Simulation summary

InGaZnO4 (amorphous, quench rate = 270 K/ps), Ga atom (with a share of the trapped electrons; neighbours O at 1.86, 1.87 and 1.90 Å; nearest metal Ga at 2.37 Å; 4.18 Å from the defect) at interstitial H (charge -1; as a hydroxyl; nearest metals Ga at 2.3 Å, Ga at 2.6 Å, In at 2.9 Å, Ga at 2.9 Å and Zn at 3.0 Å) | LAK ΔSCF on r2SCAN geometries (remark: not checked against measurements; a learned potential made the glass; metals trap two of the electrons, and in HSE06 such forms are almost never as stable as charge +1; includes a lasting rearrangement of the glass; without the cell's charged background, about 0.2 eV higher per unit of positive charge) | Ga 2p binding energy relative to the average for gallium in the defect-free film -0.45 eV